Calculated properties

| formula | system | theory | remark | result |
|---|---|---|---|---|
| bare AlN(10-10) surface | C atom (in C6H14N; bonded to 3 H and C; C-C 1.53 Å; one of 2 alike) of the adsorbed product of the step SiH3(NiPr2) → SiH3* + NiPr2*, coverage 1.08 × 10¹⁴ cm⁻² | PBEsol ΔSCF on r²SCAN+rVV10 geometries | not checked against measurements; the product may have lower forms | BE(C 1s) − BE(C 1s, C bonded to 3 H and C in SiH3(NiPr2) gas) -0.32 eV |
| [Hf(C2H3O2)(OH)(H2O)4]^2+ + C2H4O2 <=> [Hf(C2H3O2)2(H2O)4]^2+ + H2O (aqueous) | ligand, in any protonation state: acetate | DLPNO-CCSD(T)/CBS//B3LYP-D4 plus ωB97M-V/SMD solvation with no outer waters | not checked against measurements, and ωB97M-V/SMD's mean absolute error on binding constants is 9.3 log units | log Keq at 25 °C 1.0 |